DD-r²SCANH gives SbSBr (C2/m, #12) a computed band gap E$_{g}$ of 2.4 eV. As measured, SbSBr (Pnma) has an optical gap of 2.2 eV (approximate, light absorption).